DFT results

Compound	Case	Theory	Remark	Initial-state O 1s binding-energy shift (relative to its element's mean in the defect-free film) [eV]	Initial-state O 1s binding-energy shift (relative to the same atom without the defect) [eV]
amorphous InGaZnO4 of low density (5.53 g/cm³)	O atom (bonded to 1 In, 1 Ga and 1 Zn; 3.36 Å from the defect) at interstitial H (charge -1; as H on metal; nearest metals In at 1.7 Å, Zn at 2.7 Å, In at 2.7 Å, Zn at 3.9 Å and Ga at 3.9 Å)	r2SCAN	not checked against measurements; a learned potential made the glass; usually not the lowest form at this charge; includes a lasting rearrangement of the glass; without the cell's charged background, about 0.2 eV higher per unit of positive charge; with the core hole its sign may differ	0.00	0.13